Computed values

With PET-OMat-S (machine-learned potential), we obtain for La3As2S (Immm) (remark: without LO-TO splitting) a top optical phonon of 209 cm⁻¹. With r2SCAN, we obtain for AgFeZr4 (110) (P4/mcc) (9.2 Å film) a surface energy of 1.26 J/m². With vdW-DF-C09, we obtain for a 2D form of Nb2FeS6 a work function of 5.77 eV. With PBEsol, we obtain for IrYb (110) (Pm-3m) (9.3 Å film) (remark: doubtful) a density of states within about 0.2 eV of the Fermi level of 3.938 states/eV per atom. Calculations on a neutral Zr vacancy in Zr4NiCu (P4/mcc) (24-atom cell) with BEEF-vdW yield a density of states within about 0.4 eV of the Fermi level of 1.157 states/eV per atom. Calculations on neutral Mg on the Ba site (Mg_Ba) in AuMgBa (P31m) (27-atom cell, from the pure elements) with HSE06 (remark: doubtful: it includes the strain energy of another functional's geometry) yield a defect formation energy of 0.57 eV. With HSE06, we obtain for HgZn2Au2Y2 (C2/m) a volume of 20.8 Å³ per atom. Calculations on Ti3HfP2 (100) (I4mm) (3.6 Å film) with HSE06 (remark: doubtful: it includes the strain energy of another functional's geometry) yield a surface energy of 2.16 J/m².